Calculated properties

formula & symmetry & theory & remark & result \\
\hline
Pb2Hg3Te5 & I-4m2 & SevenNet-l3i5 (machine-learned potential) & - & E$_{f}$ -0.18 eV/atom \\
CaLiPb & I4/mmm & WC & without LO-TO splitting & highest phonon wavenumber at q = 0 (without LO–TO splitting) 364 cm^-1 \\